rock-salt HfC (Fm-3m), (100) surface
functional: PBEsol
surface energy: 1.95 J/m²
experiment: HfC (phase not stated): mean surface energy = 2.13 J/m² (1723 K, multiphase equilibrium)

Sr2RuMoO8 (I-4)
functional: r2SCAN
magnetic moment: 0.00 μB per atom

Cu2MgSiTe4 (I-42m)
functional: HSE06 with spin-orbit coupling
excess of the least direct gap over the band gap by HSE06 with spin-orbit coupling: 0.07 eV
narrowing of HSE06's band gap by spin-orbit coupling: 0.22 eV

GdIn$_{15}$Ge$_{8}$Te$_{48}$ (#1)
functional: HSE06
calculated band gap: 0.73 eV

Sr$_{10}$AgO$_{2}$(PO$_{4}$)$_{6}$ (#147)
functional: r2SCAN
shear modulus: 30 GPa
Young's modulus: 81 GPa

Mg (Pm-3n)
functional: r²SCAN+rVV10
formation energy: 0.05 eV per atom

NaWO$_{3}$ (#62)
functional: r2SCAN
formation energy: -2.29 eV per atom

TaRh$_{6}$In$_{5}$ (#65)
functional: r2SCAN
magnetic moment: 0.00 μB per atom

GeSi$_{4}$As (#166)
functional: r²SCAN+D4
exfoliation energy: 15.3 meV/Å²
exfoliation energy without the dispersion term: 3.1 meV/Å²

Sc4TaC4 (C2/m), (101) surface
functional: r2SCAN
work function: 3.44 eV

YCuO3 (P63/mmc)
functional: r²SCAN+U
volume: 12.2 Å³ per atom

wolframite-type InVO4 (P2/c)
functional: HSE06
calculated least direct gap: 3.05 eV